DFT results

Within DFT-PBE, Pd2PtNi3Ge2Si (space group Pm) is found to have an average DOS within approximately ±0.4 eV of the Fermi level of 0.308 states/eV per atom and an alloy formation enthalpy from the Pm parent compounds Pt3Ni3Ge2Si and Pd3Ni3Ge2Si of -12.48 meV atom⁻¹.
Within DFT-PBE, neutral V_{Ta} (8-fold site) in hexagonal Ta5Si3 (space group P63/mcm) (supercell size: 32 atoms) is found to have an average DOS within approximately ±0.4 eV of the Fermi level of 0.662 states/eV per atom.
Pt8Ge3Si5 (space group Pm) was studied in DFT (r2SCAN), where its average DOS within approximately ±0.4 eV of the Fermi level equals 0.253 states/eV per atom.
Al2NP (space group R-3m) was studied in optB88-vdW, where its average DOS within approximately ±0.4 eV of the Fermi level equals 0.184 states/eV per atom.
Within r2SCAN+D3(BJ)-ATM, N substituting for C in Ti3AlC (space group R-3m) (1 in 7) is found to have an average DOS within approximately ±0.4 eV of the Fermi level of 0.659 states/eV per atom.
Within DFT (r2SCAN), GeSn3 (space group P2/m) is found to have an average DOS within approximately ±0.4 eV of the Fermi level of 0.082 states/eV per atom.
Li3Ag3Sn2 (space group Pmm2) was studied in rSCAN, where its average DOS within approximately ±0.4 eV of the Fermi level equals 0.280 states/eV per atom.
Sb_{W} in NbWSe4 (space group P-6m2) (1 of 4 replaced) was studied in DFT (r2SCAN) (remark: doubtful: the cells may differ in a second way, such as a distortion that only some of them made, so their differences needn't come from the stated change), where its average DOS within approximately ±0.4 eV of the Fermi level equals 0.464 states/eV per atom.
Within DFT (r2SCAN), In_{Al} (site 1 of 4) in Mo3Al8 (space group C2/m) (1 of 24 replaced) is found to have an average DOS within approximately ±0.4 eV of the Fermi level of 0.177 states/eV per atom.
Within DFT-PBEsol, Zn_{Pt} in half-Heusler MnPtSb (dopant: Zn, 12.5%) (remark: doubtful: the average over energy may be far from the value at the Fermi level itself, and can even change the other way) is found to have an average DOS within approximately ±0.4 eV of the Fermi level of 0.281 states/eV per atom and a spin polarization ratio near the Fermi energy of 55.11 %.
Within DFT (LDA), NbWS2Te2 (space group P3m1) (remark: doubtful) is found to have an average DOS within approximately ±0.4 eV of the Fermi level of 0.465 states/eV per atom.
Within DFT (LDA), Hf2ZrN2 (space group P2/m) is found to have an average DOS within approximately ±0.4 eV of the Fermi level of 0.442 states/eV per atom.
Within DFT-PBE, Nb_{Zr} in Hf2Zr2C3N (space group C2/m) (+0.8% biaxial strain in the (10-10) plane (indexed on the ordered cell), 25% Nb doping) is found to have an average DOS within approximately ±0.4 eV of the Fermi level of 0.250 states/eV per atom.
P substituting for C in Hf3CN2 (space group C2/m) (1 in 5) was studied in DFT (r2SCAN), where its average DOS within approximately ±0.4 eV of the Fermi level equals 0.255 states/eV per atom.
Within DFT (r2SCAN), OsRu3B8 (space group Amm2) is found to have an average DOS within approximately ±0.4 eV of the Fermi level of 0.204 states/eV per atom.
Hf4Se5Te3 (space group Cm) was studied in PBE+D3(BJ), where its average DOS within approximately ±0.4 eV of the Fermi level equals 0.201 states/eV per atom.